{"compound": "amorphous In-Ga-Zn-O (In:Ga:Zn = 2:1:2)", "system": "O atom (bonded to 2 In and 1 Ga; 1.97 Å from the defect) at interstitial H (charge +1; as a hydroxyl; nearest metals Zn at 2.4 Å, Zn at 2.5 Å, In at 2.8 Å, Ga at 3.0 Å and In at 3.1 Å)", "method": "r2SCAN meta-GGA", "remark": "such values missed their lab check; a learned potential made the glass", "quadrupole coupling C_Q of ¹⁷O [MHz]": 3.35, "field-gradient asymmetry η": 0.25}
{"compound": "a-InGaZnO4 cooled at a rate of 270 × 10¹² K/s", "system": "O atom (bonded to 2 In and 1 Zn at 1.94 to 2.17 Å), defect-free, quenched sample 8", "method": "HSE06 on r2SCAN geometries", "remark": "such values missed their lab check; a learned potential made the glass", "quadrupole coupling C_Q of ¹⁷O [MHz]": 4.40}
{"compound": "amorphous In-Zn-O with In:Zn = 1:1", "system": "O atom (bonded to 3 In and 1 Zn; to 2 In and 2 Zn without the defect; 2.53 Å from the defect) at interstitial H (charge -1; as H on metal; nearest metals Zn at 1.6 Å, In at 1.9 Å, Zn at 2.4 Å, Zn at 2.7 Å and In at 2.8 Å)", "method": "LAK on r2SCAN geometries", "remark": "such values missed their lab check; a learned potential made the glass; usually not the lowest form at this charge", "quadrupole coupling C_Q of ¹⁷O [MHz]": -2.86}
{"compound": "amorphous In-Ga-Zn oxide (In:Ga:Zn = 10:1:1)", "system": "O atom (bonded to 3 In and 1 Ga; 3.69 Å from the defect) at an O vacancy (charge 0; the missing O was bonded to 2 In and 1 Ga; nearest metals In at 1.7 Å, In at 1.8 Å, Ga at 2.2 Å, In at 3.6 Å and Zn at 3.8 Å)", "method": "LAK on r2SCAN geometries", "remark": "such values missed their lab check; a learned potential made the glass; it may ionize in a larger cell", "quadrupole coupling C_Q of ¹⁷O [MHz]": -1.82}
{"compound": "amorphous In-Ga-Zn-O (In:Ga:Zn = 5:1:6)", "system": "O atom (bonded to 1 Ga and 2 Zn at 1.82 to 1.95 Å), defect-free, quenched sample 2", "method": "r2SCAN meta-GGA", "remark": "such values missed their lab check; a learned potential made the glass", "quadrupole coupling C_Q of ¹⁷O [MHz]": 4.01, "field-gradient asymmetry η": 0.59}
{"compound": "amorphous In-Ga-Zn-O (In:Ga:Zn = 3:1:1)", "system": "O atom (bonded to 2 In and 1 Ga; 3.98 Å from the defect) at an O vacancy holding one H (charge -1; as H on metal; the missing O was bonded to 3 In and 1 Ga; nearest metals Ga at 1.4 Å, In at 2.0 Å, In at 2.5 Å, In at 3.6 Å and Ga at 3.9 Å)", "method": "HSE06 on r2SCAN geometries", "remark": "such values missed their lab check; a learned potential made the glass; metals trap two of the electrons, and in HSE06 such forms are almost never as stable as charge +1", "quadrupole coupling C_Q of ¹⁷O [MHz]": -3.09}
{"compound": "amorphous In-Ga-Zn-O (In:Ga:Zn = 2:1:3)", "system": "O atom (bonded to 2 In and 2 Zn; 3.38 Å from the defect) at an O vacancy (charge 0; the missing O was bonded to 2 In and 2 Zn; nearest metals Zn at 1.6 Å, In at 1.7 Å, In at 2.4 Å, Zn at 2.4 Å and Zn at 3.7 Å)", "method": "HSE06 on r2SCAN geometries", "remark": "such values missed their lab check; a learned potential made the glass", "quadrupole coupling C_Q of ¹⁷O [MHz]": -1.13}
{"compound": "amorphous In-Ga-Zn oxide (In:Ga:Zn = 2:3:1)", "system": "O atom (bonded to 1 In, 2 Ga and 1 Zn at 1.84 to 2.25 Å), defect-free, quenched sample 2", "method": "LAK on r2SCAN geometries", "remark": "such values missed their lab check; a learned potential made the glass", "quadrupole coupling C_Q of ¹⁷O [MHz]": 2.87}
{"compound": "amorphous In-Ga-Zn-O (In:Ga:Zn = 1:1:4)", "system": "O atom (bonded to 4 Zn at 1.92 to 2.01 Å), defect-free, quenched sample 2", "method": "HSE06 on r2SCAN geometries", "remark": "such values missed their lab check; a learned potential made the glass", "quadrupole coupling C_Q of ¹⁷O [MHz]": 3.13}
{"compound": "amorphous In-Ga-Zn-O (In:Ga:Zn = 4:2:3)", "system": "O atom (bonded to 1 In, 1 Ga and 1 Zn; 3.22 Å from the defect) at an O vacancy holding one H (charge -1; as H on metal; the missing O was bonded to 1 In, 1 Ga and 1 Zn; nearest metals Ga at 1.4 Å, In at 1.8 Å, Zn at 2.2 Å, In at 3.2 Å and Zn at 3.3 Å)", "method": "LAK on r2SCAN geometries", "remark": "such values missed their lab check; a learned potential made the glass; it may ionize in a larger cell; metals trap two of the electrons, and in HSE06 such forms are almost never as stable as charge +1", "quadrupole coupling C_Q of ¹⁷O [MHz]": 3.06}
{"compound": "amorphous In2O3 (a-In2O3)", "system": "O atom (bonded to 4 In at 2.12 to 2.26 Å), defect-free, quenched sample 1", "method": "HSE06 on r2SCAN geometries", "remark": "such values missed their lab check; a learned potential made the glass", "quadrupole coupling C_Q of ¹⁷O [MHz]": 4.19}
{"compound": "amorphous In-Ga-Zn-O (In:Ga:Zn = 3:1:2)", "system": "O atom (bonded to 3 In and 1 Zn; 3.50 Å from the defect) at interstitial H (charge -1; as H on metal; nearest metals Zn at 1.7 Å, In at 2.0 Å, Ga at 2.9 Å, Zn at 2.9 Å and Zn at 3.2 Å)", "method": "r2SCAN meta-GGA", "remark": "such values missed their lab check; a learned potential made the glass; usually not the lowest form at this charge; the sign means little, as η is near 1", "quadrupole coupling C_Q of ¹⁷O [MHz]": 1.76, "field-gradient asymmetry η": 0.93}
{"compound": "amorphous In-Ga-Zn-O (In:Ga:Zn = 1:2:1)", "system": "O atom (bonded to 2 In and 1 Ga at 1.83 to 2.14 Å), defect-free, quenched sample 4", "method": "r2SCAN meta-GGA", "remark": "such values missed their lab check; a learned potential made the glass", "quadrupole coupling C_Q of ¹⁷O [MHz]": 6.13, "field-gradient asymmetry η": 0.56}
{"compound": "amorphous Ga2O3 (a-Ga2O3)", "system": "O atom (bonded to 3 Ga; to 4 Ga without the defect; 2.45 Å from the defect) at an O vacancy holding one H (charge -1; as H on metal; the missing O was bonded to 4 Ga; nearest metals Ga at 1.2 Å, Ga at 1.5 Å, Ga at 3.2 Å, Ga at 3.4 Å and Ga at 3.4 Å)", "method": "HSE06 on r2SCAN geometries", "remark": "such values missed their lab check; a learned potential made the glass; metals trap two of the electrons, and in HSE06 such forms are almost never as stable as charge +1", "quadrupole coupling C_Q of ¹⁷O [MHz]": 5.50}
{"compound": "amorphous In-Zn-O with In:Zn = 2:1", "system": "O atom (bonded to 2 In and 1 Zn; 3.17 Å from the defect) at interstitial H (charge -1; as H on metal; nearest metals Zn at 1.7 Å, In at 2.0 Å, Zn at 2.7 Å, In at 2.8 Å and In at 3.2 Å)", "method": "r2SCAN meta-GGA", "remark": "such values missed their lab check; a learned potential made the glass; usually not the lowest form at this charge", "quadrupole coupling C_Q of ¹⁷O [MHz]": 2.80, "field-gradient asymmetry η": 0.26}
{"compound": "amorphous In-Ga-O with In:Ga = 1:5", "system": "O atom (bonded to 3 Ga; 2.48 Å from the defect) at interstitial H (charge -1; as H on metal; nearest metals Ga at 1.6 Å, Ga at 2.0 Å, Ga at 2.4 Å, In at 3.1 Å and Ga at 3.2 Å)", "method": "LAK on r2SCAN geometries", "remark": "such values missed their lab check; a learned potential made the glass; usually not the lowest form at this charge; the sign means little, as η is near 1", "quadrupole coupling C_Q of ¹⁷O [MHz]": 3.52}